Computed values

1. amorphous Si3H2 (2.170 g/cm3): r2SCAN+rVV10 (remark: a learned potential made the glass) harmonic heat capacity (500 K) 1.10 J/(g K), harmonic heat capacity (600 K) 1.16 J/(g K)
2. amorphous Hf-Si-O-N (cation ratio Hf:Si = 71:29, N/(N+O) = 0.43): r2SCAN+rVV10 (remark: a learned potential made the glass) harmonic heat capacity (500 K) 0.355 J/(g K), harmonic heat capacity (600 K) 0.370 J/(g K)